Simulation summary

DD-r2SCAN run on alpha-quartz SiO2 [P3221, #154], Al_Si-N_O pair, in its lowest form at each charge (remark: the supercell may bias an open shell's anisotropy; depends on the cell's size; not checked against measurements) finished: biaxial strain coefficient of the formation energy ((001) plane, tensile strain positive) in charge state +1, Fermi energy at the valence-band maximum = -38 meV/%, strain derivative of the defect formation energy for uniaxial stress along [100] (tensile strain positive), charge state +1, EF at the VBM, minimum over defect orientations = -105 meV/%, max. dE_f/dε over orientations (uniaxial stress ∥ [100], tensile ε > 0, q = +1, EF = E_VBM) = 78 meV/%
HSE run on periclase (MgO), F_O-Sc_Mg pair, in its lowest form at each charge (remark: the supercell may bias an open shell's anisotropy; not checked against measurements) finished: (dE_f/dε_∥)_min over orientations, (001) biaxial strain, tension positive, q = +1, EF = E_VBM = -134 meV/%, biaxial strain coefficient of the defect formation energy ((001) plane, tensile positive), highest value over all orientations, charge state +1, Fermi energy at the valence-band edge = -88 meV/%, strain derivative of the defect formation energy for uniaxial stress along [110] (tensile strain positive), charge state +1, EF at the VBM, minimum over defect orientations = -64 meV/%, max. dE_f/dε over orientations (uniaxial stress ∥ [110], tensile ε > 0, q = +1, EF = E_VBM) = -42 meV/%
r²SCAN run on monoclinic ZrO2 [P21/c, #14], La_Zr-Nb_Zr pair, in its lowest form at each charge (remark: the pair may not be bound; the supercell may bias an open shell's anisotropy; not checked against measurements) finished: biaxial strain coefficient of the formation energy ((001) plane, tensile strain positive) in charge state -2, Fermi energy at the valence-band maximum = -303 meV/%, formation energy change per unit tensile strain under [100] uniaxial stress, q = -2, EF at the valence band maximum = -156 meV/%
DD-r2SCAN run on monoclinic HfO2, Al_Hf-Ta_Hf pair, in its lowest form at each charge (remark: the pair may not be bound; the supercell may bias an open shell's anisotropy; not checked against measurements) finished: biaxial strain coefficient of the formation energy ((001) plane, tensile strain positive) in charge state -2, Fermi energy at the valence-band maximum = 127 meV/%, formation energy change per unit tensile strain under [100] uniaxial stress, q = -2, EF at the valence band maximum = -94 meV/%